{"compound": "adsorbate-free α-Al2O3(0001)", "system": "band of the symmetric Si-C stretch of CH3 bonded to Si (one mode per cell) at the reacting site after the step SiMe2(NMe2)2 → SiMe2(NMe2)* + NMe2*, 1.4 nm² cell", "method": "r²SCAN+rVV10", "remark": "such values missed their lab check in r2SCAN+rVV10; other bonds also changed, which the equation doesn't show; the product may have lower forms", "ω_harm [cm⁻¹]": 707}
{"compound": "OH-terminated α-cristobalite SiO2(101) with 4.9 single Si-OH groups per nm²", "system": "band of the symmetric C-H stretch of CH3 bonded to C (one mode per cell) at the reacting site after the step O-H* + Hf(MeCp)2Me(OMe) → O-Hf(MeCp)Me(OMe)* + MeCpH, 1.6 nm² cell", "method": "rev-vdW-DF2", "remark": "such values missed their lab check in r2SCAN+rVV10; the product may have lower forms", "ω_harm [cm⁻¹]": 2937}
{"compound": "gallium mononitride", "system": "beryllium interstitial (Be(i)), charge +2, C3v symmetry, local vibrational mode: the 2nd highest of 3, in a phonon gap", "method": "r2SCAN", "remark": "its lab check passed, but had no case like this", "harmonic vibrational wavenumber [cm⁻¹]": 483}
{"compound": "hydroxyl-terminated monoclinic HfO2(-111) with 2.3 terminal and 2.3 bridged OH per nm²", "system": "band of the symmetric C-H stretch of CH3 bonded to C (2 modes per cell) at the reacting site after the step O-H* + GaEt3 → O-GaEt2* + C2H6, 1.3 nm² cell", "method": "r²SCAN+rVV10", "remark": "such values missed their lab check in r2SCAN+rVV10; the product may have lower forms", "mean harmonic wavenumber weighted by IR intensity [cm⁻¹]": 2972, "anharmonic vibrational frequency in the Morse approximation [cm⁻¹]": 2840, "harmonic wavenumber after deuteration (H → D) [cm⁻¹]": 2140}
{"compound": "Si(100)-(2×1), with one H on each dimer atom", "system": "gain peak (mostly the Si-H stretch of SiH bonded to three Si; the highest in wavenumber of 3 such) in the infrared difference spectrum (after less before, reacting groups only, field normal to the surface, 20 cm-1 line width) of the step Si-H* + Ir(acac)3 → Si-Ir(acac)2* + Hacac, 1.2 nm² cell", "method": "r²SCAN+rVV10", "remark": "the product may have lower forms", "ω_harm [cm⁻¹]": 2262}
{"compound": "zinc-blende GaAs", "space_group": "F-43m", "system": "Ga on As's site next to N on As's site, charge -2, Cs symmetry, local vibrational mode: the 2nd highest of 3", "method": "HSE06 at r²SCAN's lattice", "harmonic vibrational frequency (64-site supercell, single k-point) [cm⁻¹]": 456}
{"compound": "amorphous InGaZnO4 with 6.9 OH per nm²", "system": "band of the O-H stretch of OH bonded to Ga (one mode per cell) at the reacting site before the step O-H* + TiCl4 → O-TiCl3* + HCl, 1.2 nm² cell", "method": "PBEsol", "remark": "such values missed their lab check in r2SCAN+rVV10; one small patch, and a learned potential made the glass", "ω_harm [cm⁻¹]": 3717}
{"compound": "Ru(0001) (clean)", "system": "band of the antisymmetric C-H stretch of CH2 bonded to C and Zn (mixed with the antisymmetric C-H stretch of CH3 bonded to C; one mode per cell) at the reacting site before the step ZnEt* → Zn* + Et* (earlier: ZnEt2 dissociates at its bond to Et), 1.0 nm² cell", "method": "r²SCAN+rVV10", "remark": "such values missed their lab check in r2SCAN+rVV10", "ω_harm [cm⁻¹]": 3068, "anharmonic vibrational frequency in the Morse approximation [cm⁻¹]": 2935, "harmonic wavenumber after deuteration (H → D) [cm⁻¹]": 2270}
{"compound": "germanium", "system": "phosphorus-antimony pair (P(Ge)–Sb(Ge)), at the measured lattice, charge 0, C3v symmetry, local vibrational mode: the only one, 2-fold degenerate", "method": "HSE06", "harmonic vibrational frequency (64-site supercell, single k-point) [cm⁻¹]": 394}
{"compound": "β-Si3N4(0001) with 6.0 NH2 and 6.0 NH per nm²", "system": "loss peak (mostly the N-H stretch of hydrogen-bonded NH bonded to two Si; the higher in wavenumber of 2 such) in the infrared difference spectrum (after less before, reacting groups only, field normal to the surface, 20 cm-1 line width) of the step N-H* + N-Hf(NH2)3* → (N)2Hf(NH2)2* + NH3 (earlier: HfCl4 binds at N-H and loses Cl as HCl, then NH3 replaces the grafted group's Cl with NH2, releasing HCl (three times)), 1.5 nm² cell", "method": "r²SCAN+rVV10", "remark": "such values missed their lab check in r2SCAN+rVV10; the product may have lower forms", "ω_harm [cm⁻¹]": 3401}
{"compound": "indium monophosphide", "system": "phosphorus-phosphorus pair (P(In)–P(In)), charge +2, Cs symmetry, local vibrational mode: the 11th highest of 12 found about its light atoms, in a phonon gap", "method": "r2SCAN", "remark": "its lab check passed, but had no case like this; the defect has a further local mode, which wasn't calculated; further local modes may be missing; may depend on the cell's size and k-points", "harmonic vibrational wavenumber [cm⁻¹]": 193}